Calculated properties

| Crystal | Symmetry | Case | Theory | Share of polar phonons in the pure crystal's scattering of electrons at 300 K [%] | Rate at which polar phonons scatter electrons in the pure crystal at 300 K [per ps] | Electrons' deformation potential [eV] | Electronic permittivity, as AMSET was given it | Static permittivity, as AMSET was given it |
|---|---|---|---|---|---|---|---|---|
| Cs2CuSbBr6 | Fm-3m | temperature: 300, carriers: electrons, doping: 19 | r²SCAN | 97 | 157.4 | 2.4 | 6.5 | 23.3 |